DFT results

Within PET-MAD (a learned potential, unrelaxed), the Se dopant occupying Si site 2 in the amorphous Ti0.50Si0.50 contact film on Si (wide sample 3, neighboring atoms: 4 Ti and 2 Si) is found to have a segregation energy with respect to a bulk site of -1.74 eV. Within PET-MAD (a learned potential, unrelaxed), the S-for-Ge substitution at plane 2, site 4 (2 Ge + 2 Si coordination) in wide sample 7 of the a-Ti0.50(Si,Ge)0.50-on-Si0.5Ge0.5 contact is found to have a segregation energy with respect to a bulk site of -0.522 eV. Within r2SCAN (our DFT code, unrelaxed), the P-for-Si substitution at plane 3, site 4 (4-fold coordinated by Si) in a-Ti0.50Si0.50-on-Si contact sample 14 is found to have a segregation energy with respect to a bulk site of -0.506 eV and a change in electron Schottky barrier height of -0.245 eV. Within r2SCAN (VASP, relaxed), substitutional In on Si site 2 (2 Ti and 2 Si neighbors) in layer 1 of the a-Ti0.50Si0.50/Si interface (sample 10) is found to have a segregation energy with respect to a bulk site of -1.71 eV, a change in electron Schottky barrier height of 0.144 eV and a change in volume relative to the undoped structure of 6.03 Å³.